Calculations on the Vac_Si–Hᵢ center in zinc blende Si₀.₅Ge₀.₅ (F4̄3m) (alloy with ordered site occupancy, spin-only moment 1 μ_B at charge state 0, 2 μ_B at charge state -1) with HSE06 (remark: the spin is unsure; such values missed their lab check) yield an E(q = 0, Req of q = -1) − E(q = 0, Req of q = 0) of 0.14 eV, a Huang–Rhys factor on the q = 0 potential energy surface, starting from the q = -1 structure of 15, an effective phonon energy at charge 0, 0/-1 configuration coordinate of 10 meV, an E(q = -1, Req of q = 0) − E(q = -1, Req of q = -1) of 0.16 eV, a Huang–Rhys factor on the q = -1 potential energy surface, starting from the q = 0 structure of 16 and an effective phonon energy at charge -1, 0/-1 configuration coordinate of 10 meV.